DFT results

When interstitial H in amorphous In-Ga-Zn oxide (In:Ga:Zn = 2:1:2) is calculated with HSE06 (remark: a learned potential made the glass; not checked against measurements; in r2SCAN it would probably ionise first at some sites), the site-to-site standard deviation of the lowest H hopping barrier, metal-to-metal hops, q = -1 is 0.30 eV.
When an O atom (bonded to 3 In and 1 Zn; 3.14 Å from the defect) at an O vacancy holding one H (charge +1; as H on metal; the missing O was bonded to 1 In and 2 Zn; nearest metals Zn at 1.5 Å, Zn at 1.6 Å, In at 2.5 Å, Ga at 2.9 Å and Zn at 3.4 Å) in low-density amorphous InGaZnO$_4$ (5.53 g/cm³) is calculated with LAK on r2SCAN geometries (remark: such values missed their lab check; a learned potential made the glass), the C_Q(¹⁷O) is 2.80 MHz.
When the gas-phase dissociative electron attachment e⁻ + SiH2(OMe)2 → SiH(OMe)2 + H⁻ is calculated with PBE0-D3(BJ)//ωB97X-D3(BJ) (remark: not checked against measurements), the thermodynamic energy threshold E$_{thr}$ at 0 K is 3.23 eV.
When N on S's site in free-standing monolayer 2H-WS2 is calculated with rev-vdW-DF2 (remark: not checked against measurements), the zero-charge formation energy from gaseous N$_2$ and α-S is 1.62 eV.
We ran LDA on w-ZnO:Mg with Mg at 66.7% of cation sites (single-domain, fully relaxed Mg$_{32}$Zn$_{16}$O$_{48}$ supercell, one special quasi-random structure) (remark: the same calculation in r2SCAN+rVV10 missed its lab check) and found that its piezo coefficient d33 is 22.9 pm/V, its piezo coefficient d31 is -9.7 pm/V, its piezo coefficient d15 is -9.2 pm/V and its effective thin-film piezoelectric constant d33,f, clamped in plane, along c is 10.21 pm/V.
When the dissociative attachment of a free electron to Nb(O)H (gas phase, products NbH⁻ and O) is calculated with B2GP-PLYP-D3(BJ)//ωB97X-D3(BJ) (remark: not checked against measurements; a ground state's spin is unsure; spin-contaminated), the thermodynamic energy threshold E$_{thr}$ at 0 K is 7.18 eV.
We ran HSE06 on r2SCAN geometries on an O atom (bonded to 3 In and 1 Zn at 2.15 to 2.34 Å) in amorphous In-Ga-Zn-O (In:Ga:Zn = 5:1:6) (sample 1, generated by quenching, no defect introduced) (remark: such values missed their lab check; a learned potential made the glass) and found that its C_Q(¹⁷O) is -2.17 MHz.
When Al(CH3)3 adsorbed on Al/Ni-terminated NiAl(110) precovered with 7.5 CH3 per nm² (0.94 nm² cell) is calculated with RPBE//rev-vdW-DF2 (remark: the same calculation in rev-vdW-DF2 missed its lab check on clean surfaces; it binds differently on the clean surface), the weakening of adsorption relative to the clean surface (positive if weaker) is 0.11 eV.